Compound, Space group, Functional, Single-crystal elastic constant C11 [GPa], Single-crystal elastic constant C12 [GPa], Single-crystal elastic constant C13 [GPa], Single-crystal elastic constant C33 [GPa], Single-crystal elastic constant C44 [GPa], Single-crystal elastic constant C14 [GPa]
Nb2V3Ru, R-3m, DFT (r2SCAN), 315, 154, 176, 347, 83.9, 9.1